Compound; Symmetry; Case; Method; Remark; Result
beta-Ga2O3; -; Li_i-C_O pair; HSE06; the host may rearrange around C_O–Li_i(+3); "(3+/+) charge transition level above the VBM 1.93 eV; (3+/+) charge transition level below the CBM 2.26 eV"
Mo0.75Mn0.25Te2; P63/mmc; random alloy; r²SCAN+rVV10; -; formation enthalpy -0.24 eV atom⁻¹
Bi6MgO16S2; C2, #5; self-trapped electron polaron; r²SCAN; -; "self-trapping energy 0.18 eV; Ec − Et 1.68 eV; distortion energy E_dist 1.50 eV; hopping activation energy Ea 0.18 eV"
HoMgSn; I4/mmm; (101) surface, ending in Mg over Ho; r²SCAN; -; workfunction 3.65 eV
(100)-oriented Al2SrO4 surface; P21, #4; top layer O, then 2 O, from the bulk band edges; r²SCAN; -; ionization potential 6.60 eV
4H-SiC; -; P_C center, Wyckoff position 2a at (0, 0, 0.19), chemical potentials most favourable to the defect; r²SCAN with HSE06 band edges; further charges may be stable; "formation energy at the VBM for charge state +1 -0.05 eV; formation energy at the VBM for charge state 0 3.04 eV"
Nb0.5Cr0.5; Im-3m; random alloy; r²SCAN; -; "mean absolute spin magnetic moment within Nb atomic spheres 0.28 μB; mean absolute spin magnetic moment within Cr atomic spheres 2.32 μB"
(10-1)-oriented SrVB2O6 surface; P-1, #2; top layer O, then a half-occupied layer of Sr and B; r²SCAN+U; -; local moment on the vanadium atoms nearest the surface 0.79 μB
Mo3InLiO8; P3m1, #156; v_Mo center; HSE06; -; "(−/2−) charge transition level above the VBM 1.92 eV; (−/2−) charge transition level below the CBM 0.76 eV"
ErNaS2; R-3m, #166; v_S center; r²SCAN with HSE06 band edges; further charges may be stable; full width at half maximum of the emission band at 300 K for hole capture at charge +1 0.50 eV
ordered Mg0.5Cd0.5Te; Cm, #8; v_Mg center, Wyckoff position 2a at (0.25, 0, 0.75), chemical potentials most favourable to the defect; r²SCAN+rVV10 with HSE06 band edges; further charges may be stable; defect formation energy at mid-gap 1.33 eV
Te2O3F2; P-1; (001) surface, ending in F over OF, from the bulk band edges; HSE06; -; ionization potential 8.00 eV